Hf2MoTiO8 [No. 6]
functional: PBEsol
remark: not the ground state
mean bond length between the Mo site and its 7 nearest neighbours: 2.089 angstrom